| Formula | System | Functional | Remark | Result |
|---|---|---|---|---|
| BH2OC(CF3)(CHC(CF3)(O))* → BHOC(CF3)(CHC(CF3)(O))* + H* on Rh(100) | - | harmonic transition-state theory on r²SCAN+rVV10//rev-vdW-DF2 | the same calculation in rev-vdW-DF2 missed its lab check on barriers | log10 of the backward rate constant in s⁻¹ (300 °C, per site at unit coverages) 6.8; log10 of the reaction probability per collision from the gas (300 °C) 0.0 |
| reaction TaCp2N* → TaCp2* + N* on N-terminated ε-TaN(10-11) | - | harmonic transition-state theory on optB88-vdW//rev-vdW-DF2 | the same calculation in rev-vdW-DF2 missed its lab check on barriers; the saddle has no imaginary mode on a rigid slab; the barrier may be far too high, as the path may not begin at the reactant's lowest pose | log10 of the backward rate constant in s⁻¹ (300 °C, per site at unit coverages) 0.8 |
| the reaction H2* → 2 H* on Ir(211) precovered with 1.8 CH2CHCH2 per nm² | 1.09 nm² cell | harmonic transition-state theory on RPBE//rev-vdW-DF2 | the saddle is mainly another motion than the bond's breaking | log10 of the backward rate constant in s⁻¹ (300 °C, per site at unit coverages) 0.4; log10 of the reaction probability per collision from the gas (300 °C, if the layer doesn't block it) -4.3 |
| surface reaction SiF4(a) → SiF3(a) + F(a) on the Si termination of Mo3Si(110) in the presence of 14.8 preadsorbed Si atoms per nm² | 1.35 nm² cell | harmonic transition-state theory on optB88-vdW//rev-vdW-DF2 | the same calculation in rev-vdW-DF2 missed its lab check on clean surfaces' barriers; the surface itself rearranges; the layer rearranges into a higher form than its reference, and a lower one may exist; an adsorbed state may be short-lived; the layer has a lower arrangement that the search missed | log10 of the backward rate constant in s⁻¹ (300 °C, per site at unit coverages) -5.3 |
| reaction Ru(PhEt)* → Ru(cyclo[C(CHCH3)CHCHCHCHCH])* + H* on Ru(10-11) | PhEt: ethylbenzene | harmonic transition-state theory on optB88-vdW//rev-vdW-DF2 | the same calculation in rev-vdW-DF2 missed its lab check on barriers; an adsorbate's ring lies on the surface, and has nearly left its metal | log10 of the backward rate constant in s⁻¹ (300 °C, per site at unit coverages) 2.0 |
| the reaction CCCC(CF)O* → CCCC(C)O* + F* on Al/Cu-terminated θ-CuAl2(101) | - | harmonic transition-state theory on r²SCAN+rVV10//rev-vdW-DF2 | the same calculation in rev-vdW-DF2 missed its lab check on barriers; a lower minimum than the products' lies just after the saddle; the barrier may be far too high, as the top wasn't joined to the reactant; no saddle, as the path falls straight to the products | log10 of the backward rate constant in s⁻¹ (300 °C, per site at unit coverages) -10.6 |
| surface reaction CH2(a) → CH(a) + H(a) on the Si termination of TaSi2(10-12) in the presence of 15.7 preadsorbed Si atoms per nm² | 1.53 nm² cell | harmonic transition-state theory on RPBE//rev-vdW-DF2 | the surface itself rearranges; the layer rearranges into a higher form than its reference, and a lower one may exist; an adsorbed state may be short-lived; the layer has a lower arrangement that the search missed; the barrier may be too high, as the path starts above the reactants' lowest state; the layer is metastable; only an estimate, as no saddle converged | log10 of the backward rate constant in s⁻¹ (300 °C, per site at unit coverages) 1.1 |
| surface reaction Mo(NH)(PF3)4(ads) → Mo(PF3)4(ads) + NH(ads) on Mo/N-terminated β-Mo2N(001) | - | harmonic transition-state theory on rev-vdW-DF2 | this method missed its lab check on barriers; further bonds break past the saddle | log10 of the backward rate constant in s⁻¹ (300 °C, per site at unit coverages) 5.6 |
| reaction Si3H8* → SiH3SiH2* + SiH3* on Ru/Si-terminated CsCl-type RuSi(110) precovered with 6.2 CO per nm² | 0.97 nm² cell | harmonic transition-state theory on rev-vdW-DF2 | this method missed its lab check on clean surfaces' barriers; the barrier may be too high, as the path starts above the reactants' lowest state; the saddle has no imaginary mode on a rigid slab; the surface itself rearranges | log10 of the backward rate constant in s⁻¹ (300 °C, per site at unit coverages) -6.4; log10 of the reaction probability per collision from the gas (300 °C, if the layer doesn't block it) -4.7 |
| splitting of RuH(PF3)2* into RuH(PF3)* + PF3* on the mixed aluminum/ruthenium-terminated RuAl(110) surface | - | harmonic transition-state theory on RPBE//rev-vdW-DF2 | a ligand is bound by another atom than usual | log10 of the backward rate constant in s⁻¹ (300 °C, per site at unit coverages) 4.0 |
| reaction AlH(CH3)2Cl* + NiCl* → AlH(CH3)Cl* + Ni(CH3)Cl* on the Al-terminated NiAl(100) surface | - | harmonic transition-state theory on r²SCAN+rVV10//rev-vdW-DF2 | the same calculation in rev-vdW-DF2 missed its lab check on barriers | log10 of the backward rate constant in s⁻¹ (300 °C, per site at unit coverages) 3.7 |
| splitting of SiH2Cl2* into SiH2Cl* and Cl* on Si-terminated RhSi(011) in the MnP structure type, indexed with b < a < c, precovered by 12.6 Si per square nanometre | 1.58 nm² cell | harmonic transition-state theory on r²SCAN+rVV10//rev-vdW-DF2 | the same calculation in rev-vdW-DF2 missed its lab check on clean surfaces' barriers; the surface itself rearranges; the search may have missed a lower arrangement of the layer | log10 of the backward rate constant in s⁻¹ (300 °C, per site at unit coverages) -0.4 |
| the reaction CH2CH(CH2)NC(CH2)NC(CH2)CH2* → CH2C(CH2)NC(CH2)N* + CH2CHCH2* on Ni/Si-terminated NiSi(010) (axes b < a < c) | - | harmonic transition-state theory on r²SCAN+rVV10//rev-vdW-DF2 | the same calculation in rev-vdW-DF2 missed its lab check on barriers; the surface itself rearranges | log10 of the backward rate constant in s⁻¹ (300 °C, per site at unit coverages) 4.9 |
| cleavage of SiH3Cl* into SiH2Cl* + H* on a tetragonal WSi2(112) slab terminated by Si and pre-covered by 4.8 CH3 per nm² | 1.24 nm² cell | harmonic transition-state theory on RPBE//rev-vdW-DF2 | the surface itself rearranges; the layer rearranges into a higher form than its reference, and a lower one may exist | log10 of the backward rate constant in s⁻¹ (300 °C, per site at unit coverages) 2.6; log10 of the reaction probability per collision from the gas (300 °C, if the layer doesn't block it) -21.4 |
| CCHC* decomposition to CHC* + C* on Si-terminated HfSi (210) (axes ordered b < c < a) | - | harmonic transition-state theory on RPBE//rev-vdW-DF2 | the surface itself rearranges | log10 of the backward rate constant in s⁻¹ (300 °C, per site at unit coverages) 4.2 |
| surface reaction CoCl2(a) → CoCl(a) + Cl(a) on the Si termination of CoSi2(111) in the presence of 16.1 preadsorbed Si atoms per nm² | 1.12 nm² cell | harmonic transition-state theory on r²SCAN+rVV10//rev-vdW-DF2 | the same calculation in rev-vdW-DF2 missed its lab check on clean surfaces' barriers | log10 of the backward rate constant in s⁻¹ (300 °C, per site at unit coverages) 3.0; log10 of the reaction probability per collision from the gas (300 °C) 0.0 |